Calculated properties

We ran rev-vdW-DF2 on cyclo[C(CHCH₃)CHCHCHCH](ads) + O(ads) → cyclo[C(CHCH₂)CHCHCHCH](ads) + OH(ads) on Ru(0001) and found that its C-H distance in the transition state (breaking bond) is 1.43 Å, its H-O distance in the transition state (forming bond) is 1.30 Å, its magnitude of the transition state's imaginary frequency (rigid slab) is 1481 cm-1, its net Bader charge on the adsorbate in the transition state is -1.17 e and its zero-point correction to the forward barrier is -0.16 eV.